VNbN2 in Cmc2_1, (110) slab, 3.9 Å thick film by LDA (remark: doubtful: it includes the strain energy of another functional's geometry) => surface energy 3.18 J/m^2
tellurium (Te) in Cmmm, (100) slab, 9.0 Å thick film by optB88-vdW => surface energy 0.43 J/m^2
TaW2N3 in P-62m, (10-10) slab, 8.6 Å thick film by GGA-PBEsol => surface energy 2.23 J/m^2
MgGeO3 in C2/m, (001) surface, 12.5 Å film by GGA-PBEsol => surface energy 0.69 J/m^2
TiGeSi in P2/c, (001) slab, 12.1 Å thick film by GGA-PBE => surface energy 1.61 J/m^2
SnSiO4 in C222_1, (110) slab, 5.1 Å thick film by MACE-MPA-0+D3(BJ) (machine-learned potential) => surface energy 0.43 J/m^2
Pb6S5Se in C2/m, (100) slab, 12.8 Å thick film by r²SCAN (remark: doubtful: it includes the strain energy of another functional's geometry) => surface energy 0.33 J/m^2
δ-Al3Ni2, (0001) slab, 9.7 Å thick film by PET-OMat-S (machine-learned potential) => surface energy 1.66 J/m^2
Al2MnCu in P4/mmm, (110) surface, 4.0 Å film by LDA (remark: doubtful: it includes the strain energy of another functional's geometry) => surface energy 1.78 J/m^2
vacancy-ordered double perovskite cesium hexachlorostannate(IV) in Fm-3m, (111) slab, 18.6 Å thick film by PBEsol+D3(BJ) (remark: doubtful: it includes the strain energy of another functional's geometry) => surface energy 0.18 J/m^2
HfNbC2 in P4/mmm, (110) slab, 9.1 Å thick film by GGA-PBEsol => surface energy 1.69 J/m^2
rock-salt AgCl in Fm-3m, (001) surface, 5.6 Å film by PET-MAD-S 1.6+D3(BJ) (machine-learned potential) => surface energy 0.32 J/m^2